Calculated properties

formula & space group & case & method & remark & result & expt. \\
\hline
rhombohedral ordered Cd₀.₅Hg₀.₅S₀.₂₅Te₀.₇₅ & R3m & (112̄0) slab, thickness t = 9.0 Å & r2SCAN & - & electron affinity 4.19 eV & - \\
cubic TiNbVSn & F4̄3m & (110) slab, thickness t = 9.1 Å & PBEsol & - & density of states within about 0.2 eV of the Fermi level 0.871 states/eV per atom; spin polarisation near the Fermi level 1.55 %; largest spin moment on one atom 1.169 μB & - \\
trigonal Mn₂Ga₂Se₅ & P3̄m1 & - & r2SCAN & not the ground state; doubtful: it includes the strain energy of another functional's geometry & formation energy -0.79 eV per atom & - \\
chalcopyrite CuAlS₂ & - & substitutional titanium impurity at the copper site (Ti_Cu), 1 of 8 replaced & SevenNet-l3i5 (machine-learned potential) & - & substitution energy 0.07 eV & - \\
rhombohedral Na₅H₄F & R3̄m & neutral lithium at an interstitial site (Liᵢ), 40-atom cell, chemical potentials of the pure elements & r2SCAN+rVV10 & - & formation energy 2.55 eV & - \\
In2GaAlP4 & I-42m & Hg substituting for Al, 1 in 4 & PBEsol & - & calculated widest gap near the Fermi level 1.051 eV; calculated gap between filled and empty levels 0.000 eV & undoped Al0.25Ga0.25In0.5P (alloy, F-43m): band gap 2.25 eV (disordered alloy, at direct-indirect crossover composition) \\
trigonal HfZrCSb & P3̄m1 & (112̄0) slab, thickness t = 6.8 Å & HSE06 & doubtful: it includes the strain energy of another functional's geometry & surface energy 1.81 J/m² & - \\
NiTa2O6 & P42/mnm & - & LDA & doubtful & calculated widest gap near the Fermi level 0.639 eV & - \\